Relaxed structures from a DFT study of P on B's site at the P core of the 30° Shockley partial in BP (F-43m)

They can include metastable forms and reference structures, such as a clean host or a free molecule. Learned potentials proposed many of the starting structures, and made any amorphous part.

The defect in the dipole's cell (B287P289), relaxed in r2SCAN:
576
Lattice="17.1489 -15.7539 0.7958 16.2748 15.7539 -0.6512 0 0 12.8304" pbc="T T T"
P 10.002 7.535 -0.247
B 11.872 8.186 -0.153
B 22.954 8.177 -0.168
B 13.817 2.94 -0.053
P 13.766 4.905 -0.102
P 19.325 4.907 -0.074
B 15.619 5.559 -0.078
B 21.16 5.568 -0.112
P 15.597 7.523 -0.086
P 21.123 7.517 -0.113
B 17.447 8.176 -0.077
P 17.441 10.14 -0.051
P 11.886 10.164 -0.132
B 13.758 10.806 -0.069
B 19.283 10.791 -0.061
P 17.543 2.288 -0.014
B 19.375 2.949 -0.035
P 13.807 12.774 -0.007
P 19.321 12.752 -0.017
B 15.68 13.43 0.021
P 10.337 -0.369 0.124
B 12.133 0.31 0.06
B 17.624 0.325 0.062
B 10.399 -2.353 0.211
B 21.474 -2.277 0.21
P 8.526 -5.123 0.287
P 23.421 -5.548 0.359
B 25.289 -4.864 0.45
P 8.584 -2.998 0.351
P 25.293 -2.859 0.408
P 6.432 -5.669 0.582
B 4.885 -2.35 0.592
B 27.208 -2.251 0.732
P 4.951 -0.357 0.715
B 3.169 0.33 0.795
P 32.961 -0.337 0.931
B 31.147 0.336 0.972
P 3.361 2.307 0.96
B 5.263 2.947 1.033
P 27.366 -0.281 1.091
P 5.306 4.918 1.1
B 27.602 3.025 1.228
P 27.626 4.967 1.255
B 7.188 5.547 1.253
B 9.068 8.21 1.323
P 9.14 2.231 1.422
P 25.769 2.401 1.414
P 10.958 4.895 1.421
B 23.932 5.614 1.382
P 23.911 7.555 1.398
B 10.999 2.921 1.483
B 22.141 2.971 1.511
P 16.552 4.903 1.537
P 22.101 4.93 1.476
B 12.82 5.557 1.482
B 18.395 5.558 1.531
P 12.806 7.529 1.468
P 18.364 7.517 1.528
B 14.667 8.179 1.513
B 20.201 8.173 1.508
P 14.673 10.148 1.539
P 7.654 -0.548 1.607
B 20.408 0.335 1.642
P 14.761 2.283 1.577
P 20.317 2.299 1.568
B 16.603 2.941 1.578
P 20.147 10.128 1.555
B 16.528 10.799 1.563
P 16.575 12.765 1.616
B 18.43 13.423 1.612
B 16.824 -12.772 1.746
P 13.027 -0.348 1.699
P 18.579 -0.328 1.669
P 24.077 -0.271 1.67
B 9.377 0.275 1.701
B 14.857 0.32 1.672
P 14.968 -13.434 1.753
P 16.872 -10.808 1.802
B 18.732 -10.155 1.82
B 13.193 -10.14 1.848
P 18.752 -8.188 1.841
B 15.047 -7.531 1.833
P 15.039 -5.572 1.816
B 16.879 -4.914 1.811
P 11.295 -2.985 1.831
P 16.832 -2.951 1.765
B 13.12 -2.313 1.769
B 18.673 -2.292 1.767
P 13.203 -8.186 1.86
B 20.613 -7.536 1.884
P 20.608 -5.564 1.866
B 11.346 -4.939 1.857
B 22.467 -4.9 1.927
P 22.434 -2.926 1.862
B 24.284 -2.23 1.923
P 24.354 -8.213 2.027
B 9.499 -7.592 1.966
B 7.621 -2.451 1.972
B 25.763 0.54 1.989
P 9.552 -5.668 2.085
P 26.231 -5.551 2.097
B 5.677 -4.971 2.191
P 5.769 -3.035 2.159
B 28.111 -4.922 2.256
P 28.15 -2.948 2.323
B 6.014 0.289 2.297
B 30.05 -2.313 2.4
P 2.257 -0.344 2.382
B 0.443 0.331 2.424
P 30.242 -0.334 2.562
B 28.464 0.339 2.637
P 6.21 2.254 2.632
P 28.514 2.333 2.777
B 8.129 2.86 2.936
P 8.131 4.864 2.9
B 26.702 5.609 2.883
B 24.84 3.118 2.982
P 24.839 5.018 2.979
B 10.003 5.544 2.99
P 10.001 7.536 2.961
B 22.984 8.184 3.029
P 11.958 2.269 3.134
P 23.057 2.337 3.118
P 13.762 4.902 3.107
P 19.334 4.909 3.132
B 15.615 5.557 3.131
B 21.172 5.572 3.093
P 15.593 7.522 3.123
P 21.141 7.526 3.09
B 11.87 8.187 3.057
B 17.441 8.176 3.135
P 11.883 10.166 3.079
B 13.753 10.807 3.145
B 23.092 0.358 3.22
P 17.549 2.288 3.192
B 13.809 2.936 3.158
B 19.383 2.948 3.171
P 17.429 10.14 3.168
B 19.262 10.793 3.164
P 13.8 12.775 3.208
P 19.329 12.756 3.193
B 15.67 13.43 3.236
P 17.725 -13.439 3.339
P 15.81 -0.334 3.281
P 21.306 -0.314 3.281
B 12.067 0.306 3.292
B 17.642 0.325 3.265
B 14.075 -12.761 3.384
B 19.598 -12.777 3.365
P 14.107 -10.801 3.433
P 19.653 -10.812 3.425
B 15.956 -10.149 3.415
P 15.971 -8.186 3.433
B 17.823 -7.532 3.44
P 17.814 -5.568 3.425
B 14.107 -4.92 3.419
B 19.664 -4.913 3.449
P 14.057 -2.961 3.378
P 19.619 -2.948 3.396
B 10.35 -2.338 3.438
B 15.891 -2.297 3.357
B 21.463 -2.277 3.421
P 10.231 -0.381 3.361
B 21.527 -10.168 3.486
P 21.55 -8.192 3.504
B 12.275 -7.541 3.475
P 12.271 -5.589 3.464
P 10.436 -8.213 3.552
B 23.419 -7.54 3.597
P 23.424 -5.55 3.565
B 8.526 -4.963 3.605
P 8.535 -3.006 3.584
P 25.305 -2.871 3.609
P 6.682 -5.623 3.71
B 25.295 -4.87 3.654
B 4.909 -2.347 3.802
B 27.232 -2.264 3.921
P 5.057 -0.372 3.901
B 25.799 0.535 3.876
B 3.232 0.321 3.977
P 27.476 -0.296 4.19
P 32.937 -0.337 4.162
B 31.12 0.335 4.207
P 3.371 2.302 4.16
B 5.268 2.94 4.23
P 5.309 4.915 4.303
B 27.617 3.028 4.407
P 25.794 2.393 4.48
P 27.63 4.965 4.456
B 7.189 5.546 4.458
B 9.067 8.211 4.532
P 9.117 2.225 4.64
P 10.953 4.891 4.631
B 23.931 5.613 4.615
P 23.918 7.551 4.616
B 10.988 2.915 4.694
B 22.137 2.972 4.728
P 16.556 4.905 4.742
P 22.101 4.93 4.691
B 12.817 5.554 4.691
B 18.4 5.561 4.736
P 12.804 7.526 4.676
P 18.374 7.52 4.73
B 14.665 8.178 4.722
B 20.217 8.173 4.706
P 20.204 10.126 4.732
P 24.182 -0.266 4.765
P 14.765 2.285 4.781
P 20.314 2.299 4.784
B 16.606 2.943 4.784
P 14.671 10.145 4.75
B 16.525 10.798 4.775
P 16.578 12.764 4.822
B 18.435 13.424 4.817
P 13.044 -0.346 4.889
P 18.569 -0.329 4.893
B 14.868 0.321 4.867
B 20.392 0.335 4.872
P 14.962 -13.434 4.968
B 16.821 -12.772 4.959
P 16.871 -10.808 5.01
B 18.732 -10.154 5.029
P 18.754 -8.186 5.048
B 15.047 -7.531 5.04
P 15.036 -5.571 5.024
B 16.878 -4.914 5.017
P 11.295 -2.984 5.032
P 16.83 -2.951 4.974
B 13.121 -2.31 4.975
B 18.67 -2.293 4.976
B 9.273 0.273 4.973
B 13.195 -10.139 5.053
P 13.202 -8.187 5.069
B 20.616 -7.533 5.091
P 20.615 -5.56 5.071
B 11.326 -4.942 5.068
B 22.474 -4.895 5.132
P 22.446 -2.918 5.065
B 24.308 -2.223 5.113
P 24.354 -8.214 5.234
B 9.497 -7.569 5.163
P 9.492 -5.63 5.162
P 26.227 -5.548 5.308
B 5.772 -4.986 5.34
B 7.614 -2.434 5.258
P 5.785 -3.045 5.368
B 28.104 -4.916 5.469
P 28.139 -2.938 5.541
B 30.033 -2.308 5.616
P 2.283 -0.344 5.57
B 0.469 0.332 5.616
B 5.905 0.311 5.557
P 7.607 -0.539 5.653
P 30.155 -0.324 5.798
B 28.313 0.361 5.875
P 6.186 2.269 5.851
P 28.47 2.337 5.989
B 8.12 2.871 6.149
P 8.127 4.87 6.111
B 26.709 5.606 6.087
B 24.902 2.968 6.181
P 24.874 4.939 6.181
B 10.001 5.545 6.199
P 10.001 7.535 6.169
B 22.992 8.193 6.234
P 11.97 2.274 6.338
P 23.083 2.319 6.319
P 13.767 4.906 6.314
P 19.333 4.912 6.34
B 15.62 5.56 6.338
B 21.17 5.576 6.3
P 15.599 7.524 6.329
P 21.15 7.529 6.295
B 11.87 8.186 6.263
B 17.452 8.177 6.339
P 11.882 10.164 6.285
B 13.752 10.806 6.349
B 23.228 0.363 6.401
P 17.545 2.29 6.401
B 13.817 2.941 6.363
B 19.378 2.952 6.379
P 17.453 10.139 6.364
B 19.306 10.791 6.353
P 13.804 12.774 6.411
P 19.332 12.753 6.395
B 15.676 13.431 6.438
P 17.733 -13.438 6.543
P 10.335 -0.371 6.549
P 15.798 -0.333 6.491
P 21.38 -0.315 6.468
B 12.129 0.31 6.479
B 17.626 0.326 6.476
B 14.054 -12.769 6.594
B 19.605 -12.779 6.568
P 14.101 -10.806 6.64
P 19.656 -10.813 6.631
B 15.954 -10.152 6.622
P 15.974 -8.188 6.638
B 17.826 -7.532 6.644
P 17.823 -5.567 6.626
B 14.105 -4.92 6.623
P 14.057 -2.96 6.585
P 19.627 -2.944 6.6
B 10.37 -2.347 6.643
B 15.89 -2.297 6.563
B 21.475 -2.277 6.624
B 21.529 -10.171 6.692
P 10.43 -8.201 6.749
P 21.55 -8.193 6.711
B 12.275 -7.539 6.682
P 12.266 -5.584 6.664
B 19.672 -4.91 6.652
B 23.419 -7.539 6.804
P 23.422 -5.548 6.773
B 8.577 -5.026 6.785
P 8.58 -3.116 6.782
P 25.292 -2.858 6.823
P 6.715 -5.627 6.908
B 25.289 -4.864 6.865
B 4.898 -2.349 7.004
B 27.206 -2.251 7.147
P 4.952 -0.354 7.128
B 3.17 0.331 7.209
P 32.958 -0.337 7.348
B 31.145 0.336 7.389
P 3.361 2.309 7.375
B 5.262 2.949 7.448
P 27.365 -0.28 7.507
P 5.305 4.92 7.515
B 27.603 3.023 7.642
P 27.629 4.962 7.666
B 7.187 5.549 7.668
B 9.067 8.21 7.738
P 9.144 2.236 7.839
P 25.769 2.403 7.831
P 10.96 4.898 7.836
B 23.937 5.616 7.797
P 23.928 7.556 7.807
B 11.002 2.926 7.899
B 22.143 2.974 7.925
P 22.107 4.933 7.89
B 12.821 5.559 7.897
B 18.403 5.563 7.944
P 12.807 7.531 7.883
P 18.381 7.523 7.937
B 14.669 8.181 7.927
B 20.228 8.177 7.913
P 20.227 10.131 7.937
P 7.674 -0.544 8.014
P 14.765 2.286 7.992
P 20.319 2.301 7.983
B 16.607 2.945 7.993
P 16.558 4.907 7.951
P 14.676 10.148 7.952
B 16.535 10.8 7.973
P 16.58 12.766 8.029
B 18.438 13.425 8.023
P 13.036 -0.344 8.114
P 18.581 -0.327 8.083
P 24.077 -0.27 8.086
B 9.387 0.287 8.119
B 14.864 0.324 8.086
B 20.41 0.337 8.056
P 14.968 -13.434 8.169
B 16.824 -12.771 8.162
P 16.872 -10.808 8.216
B 18.733 -10.155 8.235
B 15.055 -7.53 8.241
P 15.06 -5.571 8.216
B 16.893 -4.913 8.214
P 11.304 -2.981 8.244
P 16.839 -2.95 8.176
B 13.127 -2.307 8.185
B 18.677 -2.291 8.179
B 13.196 -10.141 8.26
P 13.212 -8.188 8.269
P 18.754 -8.187 8.255
B 20.614 -7.535 8.298
P 20.61 -5.563 8.28
B 11.347 -4.939 8.274
B 22.467 -4.9 8.342
P 22.434 -2.926 8.277
B 24.284 -2.229 8.338
P 24.353 -8.212 8.443
B 9.507 -7.564 8.375
P 9.512 -5.623 8.362
B 7.65 -2.438 8.377
B 25.762 0.543 8.406
P 26.229 -5.55 8.513
B 5.803 -4.977 8.545
P 5.809 -3.036 8.558
B 28.108 -4.921 8.672
P 28.148 -2.947 8.739
B 6.025 0.291 8.698
B 30.048 -2.312 8.816
P 2.26 -0.342 8.796
B 0.444 0.332 8.839
P 30.24 -0.333 8.978
P 6.213 2.256 9.043
B 28.463 0.34 9.054
P 28.515 2.334 9.193
P 8.132 4.867 9.316
B 26.712 5.612 9.289
B 8.131 2.864 9.351
B 24.841 3.126 9.401
P 24.845 5.029 9.396
B 10.003 5.546 9.405
P 10.002 7.537 9.376
B 23.003 8.192 9.442
P 11.962 2.273 9.548
P 23.058 2.342 9.534
P 13.765 4.905 9.521
P 19.339 4.914 9.547
B 15.619 5.56 9.545
B 21.179 5.578 9.507
P 15.6 7.524 9.535
P 21.156 7.533 9.505
B 11.871 8.188 9.472
B 17.452 8.178 9.543
P 11.884 10.167 9.493
B 19.3 10.795 9.549
B 23.093 0.361 9.636
P 17.553 2.292 9.607
B 13.813 2.94 9.572
B 19.387 2.952 9.585
P 17.452 10.142 9.564
B 13.756 10.807 9.557
P 13.801 12.776 9.621
P 19.346 12.758 9.598
B 15.673 13.431 9.648
P 15.817 -0.33 9.694
P 21.307 -0.312 9.696
B 12.078 0.311 9.704
B 17.646 0.329 9.68
P 17.725 -13.438 9.755
B 14.076 -12.761 9.799
B 19.599 -12.777 9.78
P 14.109 -10.801 9.847
P 19.653 -10.811 9.841
B 15.958 -10.148 9.829
P 15.975 -8.185 9.845
P 12.334 -5.582 9.838
P 17.817 -5.567 9.836
B 14.15 -4.918 9.808
P 14.077 -2.959 9.783
P 19.62 -2.947 9.81
B 10.368 -2.332 9.85
B 15.903 -2.294 9.767
B 21.463 -2.276 9.836
P 10.246 -0.376 9.773
B 21.526 -10.168 9.902
P 10.457 -8.21 9.939
P 21.549 -8.191 9.92
B 12.297 -7.537 9.88
B 17.825 -7.531 9.853
B 19.666 -4.912 9.863
B 23.418 -7.539 10.013
P 23.422 -5.549 9.981
B 8.579 -4.958 9.962
P 8.552 -3.002 9.995
P 25.304 -2.871 10.025
P 6.732 -5.619 10.132
B 25.293 -4.869 10.07
B 4.93 -2.351 10.207
B 27.231 -2.263 10.337
P 5.07 -0.373 10.307
B 25.799 0.538 10.293
B 3.241 0.321 10.387
P 27.475 -0.294 10.606
P 32.938 -0.336 10.576
B 31.12 0.335 10.622
P 3.374 2.302 10.573
B 5.27 2.939 10.644
P 5.31 4.915 10.718
B 27.617 3.033 10.824
P 25.794 2.397 10.896
P 27.632 4.971 10.869
B 7.19 5.547 10.873
B 9.067 8.211 10.947
P 10.954 4.892 11.045
B 23.94 5.637 11.037
P 23.931 7.589 11.037
P 9.118 2.226 11.053
B 10.989 2.916 11.107
B 22.141 2.98 11.144
P 22.106 4.942 11.108
B 12.818 5.555 11.105
P 12.806 7.527 11.09
P 18.374 7.52 11.144
B 14.669 8.178 11.134
B 20.216 8.173 11.119
P 20.189 10.126 11.141
P 24.182 -0.264 11.181
P 14.768 2.288 11.196
P 20.316 2.304 11.199
B 16.608 2.945 11.198
P 16.557 4.906 11.157
B 18.4 5.561 11.15
P 14.678 10.146 11.157
B 16.537 10.799 11.179
P 16.584 12.765 11.232
B 18.442 13.424 11.225
P 13.055 -0.341 11.3
P 18.571 -0.326 11.308
B 14.874 0.325 11.281
B 20.393 0.338 11.288
P 14.962 -13.433 11.383
B 16.821 -12.771 11.374
P 16.87 -10.807 11.426
B 18.731 -10.153 11.444
P 9.71 -5.661 11.352
P 15.047 -5.57 11.433
B 11.451 -4.928 11.428
B 16.884 -4.913 11.432
P 11.333 -2.979 11.428
P 16.834 -2.95 11.388
B 13.145 -2.302 11.379
B 18.672 -2.291 11.392
B 9.279 0.273 11.376
B 13.198 -10.136 11.467
P 13.211 -8.184 11.478
P 18.752 -8.185 11.464
B 15.053 -7.529 11.452
B 20.614 -7.533 11.507
P 20.611 -5.56 11.488
B 22.472 -4.895 11.549
P 22.444 -2.917 11.481
B 24.307 -2.222 11.529
P 24.353 -8.213 11.649
B 9.537 -7.575 11.552
B 7.606 -2.431 11.643
P 26.227 -5.548 11.723
B 5.745 -4.982 11.746
P 5.782 -3.043 11.79
B 28.105 -4.916 11.883
P 28.14 -2.938 11.955
B 30.035 -2.307 12.03
P 2.289 -0.344 11.982
B 0.473 0.331 12.028
B 5.907 0.308 11.972
P 7.614 -0.533 12.061
P 30.155 -0.323 12.213
B 28.313 0.363 12.291
P 6.187 2.268 12.266
P 28.47 2.339 12.404
P 8.127 4.869 12.525
B 26.711 5.612 12.502
B 8.12 2.87 12.562
B 24.903 2.972 12.597
P 24.875 4.947 12.597
B 10.001 5.544 12.613
P 23.083 2.322 12.734
B 23.228 0.365 12.817
P 11.969 2.272 12.752
P 15.797 -0.334 12.907
P 21.38 -0.314 12.884
P 17.735 -13.439 12.958
B 14.054 -12.767 13.01
B 19.606 -12.78 12.983
P 19.656 -10.813 13.046
B 15.953 -10.15 13.039
P 17.816 -5.566 13.047
B 14.116 -4.92 13.039
P 14.06 -2.96 12.998
P 19.625 -2.943 13.017
B 15.891 -2.297 12.98
P 14.1 -10.804 13.056
B 21.529 -10.171 13.107
P 15.971 -8.186 13.055
P 21.55 -8.193 13.127
B 12.285 -7.537 13.094
B 17.823 -7.532 13.063
P 12.286 -5.584 13.071
B 19.666 -4.91 13.072
P 10.441 -8.191 13.161
B 23.418 -7.54 13.22
